DFT results

crystal & case & method & remark & quadrupole coupling C_Q of ¹⁷O [MHz] & field-gradient asymmetry η \\
\hline
low-density amorphous InGaZnO₄ (5.24 g/cm³) & O atom (bonded to 2 Ga and 1 Zn; 3.43 Å from the defect) at an O vacancy (charge +2; the missing O was bonded to 1 Ga and 2 Zn; nearest metals Zn at 1.9 Å, Zn at 2.0 Å, Ga at 2.2 Å, Zn at 3.3 Å and Ga at 3.5 Å) & DFT-r2SCAN & such values missed their lab check; a learned potential made the glass & 4.09 & 0.49 \\